Simulation summary

orthorhombic Co1 La2 Ni1 Sn4 in No. 38 by r²SCAN -> E_f -0.61 eV/atom
monoclinic Ca5 Cl5 Ga1 in No. 12 by r2SCAN+rVV10 -> E_f -1.98 eV/atom
rhombohedral O12 Pa1 Rb2 W3 in No. 166 by r²SCAN -> E_f -2.61 eV/atom
C8H20NiO4P2S4 in P21/c by r2SCAN+rVV10 -> E_f -0.44 eV/atom
monoclinic Ba2 O6 Ru1 Tl1 in No. 12 by r²SCAN -> E_f -1.92 eV/atom
monoclinic Cu1 K2 P3 S9 in No. 14 by r2SCAN+rVV10 -> E_f -0.65 eV/atom
monoclinic Fe1 Rh3 Ru1 in No. 11 by r²SCAN -> E_f -0.02 eV/atom
RbF2 in I4/mmm by r²SCAN -> E_f -2.04 eV/atom
monoclinic Ca2 Hf1 O6 Ru1 in No. 14 by r²SCAN -> E_f -2.84 eV/atom
tetragonal Al16 Hf4 Ni3 in No. 123 by r²SCAN -> E_f -0.41 eV/atom
trigonal Na5 O12 Os3 in No. 157 by r²SCAN -> E_f -1.46 eV/atom
orthorhombic Ce1 P2 Tc4 in No. 65 by r²SCAN -> E_f -0.80 eV/atom
Sc4CSe3 in I4/mmm by r²SCAN -> E_f -1.52 eV/atom
monoclinic Ni3 Pt2 Ta2 in No. 12 by r²SCAN -> E_f -0.54 eV/atom
tetragonal In1 Pt9 Zn2 in No. 123 by r²SCAN -> E_f -0.38 eV/atom
orthorhombic Ag1 Ga1 Pd4 in No. 65 by r²SCAN -> E_f -0.30 eV/atom
trigonal Ac2 Ge1 I2 in No. 164 by r2SCAN+rVV10 -> E_f -1.46 eV/atom
orthorhombic LaGe2 (lanthanum digermanide) in No. 65 by r²SCAN -> E_f -0.71 eV/atom
orthorhombic Mn2 Ni3 Pd3 in No. 47 by r²SCAN -> E_f -0.24 eV/atom
orthorhombic Ge3 La4 Si1 in No. 25 by r²SCAN -> E_f -0.90 eV/atom
Ba2ZnIn3 in Cm by r²SCAN -> E_f -0.55 eV/atom
monoclinic Bi1 K3 O6 Sr2 in No. 12 by r²SCAN -> E_f -1.99 eV/atom
hexagonal Ba1 Ge2 Ir3 in No. 191 by r²SCAN -> E_f -0.49 eV/atom
CsAuI2Br in I4/mmm by r2SCAN+rVV10 -> E_f -0.89 eV/atom